Q: What does BEEF-vdW give for Pb2ZnO2Br2 in C2/m?
A: The harmonic average of the effective mass of holes over crystal directions is 1.081 m_0, the modulus of rigidity (Hill average) is 14.65 GPa, the E_Hill is 36.99 GPa and the Poisson's ratio from the Hill-averaged bulk and shear moduli is 0.263.

Task: estimate the DFT (PBEsol) result for ZnMgNa2Cs2O4 in C2 (remark: doubtful).
Answer: harmonic average of the effective mass of holes over crystal directions 1.936 m_0

Task: estimate the rSCAN result for rock-salt NaBr in Fm-3m (+2% uniaxial strain along [110], other dimensions held).
Answer: harmonic average of the effective mass of holes over crystal directions 1.117 m_0

Task: estimate the LDA+SOC result for LiIn2AsTe2 in I-4m2.
Answer: harmonic average of the effective mass of holes over crystal directions 0.120 m_0, modulus of rigidity (Hill average) 14.43 GPa, E_Hill 38.29 GPa, C11 70.58 GPa and C12 17.64 GPa

Q: What does DFT (PBEsol) give for MgRaSbH in P3m1?
A: The harmonic average of the effective mass of holes over crystal directions is 0.598 m_0, the modulus of rigidity (Hill average) is 24.34 GPa, the E_Hill is 59.39 GPa, the C11 is 85.51 GPa and the C12 is 28.52 GPa.

Task: estimate the r2SCAN+D3(BJ) result for PtZr3S4Se2Te2 in P1.
Answer: harmonic average of the effective mass of holes over crystal directions 0.417 m_0, modulus of rigidity (Hill average) 15.89 GPa, E_Hill 40.51 GPa and Poisson's ratio from the Hill-averaged bulk and shear moduli 0.275

Q: What does DFT (PBEsol) give for TlKS in P3m1?
A: The harmonic average of the effective mass of holes over crystal directions is 1.052 m_0, the modulus of rigidity (Hill average) is 8.61 GPa, the E_Hill is 22.27 GPa, the C11 is 31.11 GPa and the C12 is 10.50 GPa.

Task: estimate the EV93 result for SbScF6 in R-3.
Answer: harmonic average of the effective mass of holes over crystal directions 1.061 m_0

Q: What does DFT (PBEsol) give for K2SiCl6 in Fm-3m (remark: doubtful)?
A: The harmonic average of the effective mass of holes over crystal directions is 1.375 m_0.

Task: estimate the DFT (r2SCAN) result for ZrMg2S3O in Cm.
Answer: harmonic average of the effective mass of holes over crystal directions 0.694 m_0 and highest Gamma-point phonon wavenumber of the calculated cell 539.6 1/cm

Q: What does r2SCAN+D3(BJ) give for YZn2SbO6 in R3 (remark: doubtful)?
A: The harmonic average of the effective mass of holes over crystal directions is 4.309 m_0.

Q: What does DFT (LDA) give for Sr2ZnPbS4 in P2/m?
A: The harmonic average of the effective mass of holes over crystal directions is 0.567 m_0.

Q: What does DFT (PBEsol) give for SnBa5S6 in C2/m (remark: doubtful)?
A: The harmonic average of the effective mass of holes over crystal directions is 1.695 m_0.

Q: What does DFT (PBEsol) give for BaBi2S3O3 in Cm (remark: doubtful: the gap is so narrow that the bands may be inverted)?
A: The harmonic average of the effective mass of holes over crystal directions is 1.630 m_0.

Task: estimate the r2SCAN+D3(BJ) result for Zr2Sn3S10 in P-3m1.
Answer: harmonic average of the effective mass of holes over crystal directions 0.988 m_0

Task: estimate the DFT (r2SCAN) result for Ga2Al3CuO8 in Imm2 (remark: doubtful).
Answer: harmonic average of the effective mass of holes over crystal directions 4.915 m_0